When silver replacing indium (Ag_{In}) in bixbyite In2O3 (charge +1, spin 1/2, on the In site with 6 O at a mean 2.18 Å, about Ci symmetry, nucleus: In with 6 O at 2.13 to 2.28 Å, 3.37 Å from the atom with the most spin, mean of 2 alike) is calculated with r2SCAN on HSE06 geometries (remark: the isotropic part lacks core polarization), the Fermi contact hyperfine parameter a of ¹¹⁵In is -60.0 MHz and the ¹¹⁵In dipolar hyperfine coupling T (A∥ = A_iso + 2T) is -0.69 MHz.